DFT results

Task: estimate the r²SCAN+D3(BJ)-ATM result for Au2AgZn (P4/mmm).
Answer: volume 16.3 Å³/atom

Task: estimate the rMS-RPBEl result for LaAgOSe (P4/nmm) (remark: doubtful: it includes the strain energy of another functional's geometry).
Answer: formation energy -1.95 eV/atom